At the DFT-r2SCAN level, tetragonal C2 Ta1 Ti1 [P42/mmc, no. 131] shows a V/N of 10.7 Å^3/atom.